DFT results

| Formula | Symmetry | System | Method | Remark | Result |
|---|---|---|---|---|---|
| PbCdSn2S4 | C2/m | - | r²SCAN | - | average electron effective mass 0.28 m_e |
| AsSeCl | P2_1/m | - | LDA | without LO-TO splitting | highest optical phonon frequency at Γ 276 cm⁻¹ |
| CsMg2Cd2As3 | P4mm | - | GGA-PBEsol | - | Debye temperature (elastic) 212.2 K |
| In2AlGaS4 | I-42m | on the lattice of In2AlGaSe4 | HSE06 | - | calculated band-gap energy 0.00 eV |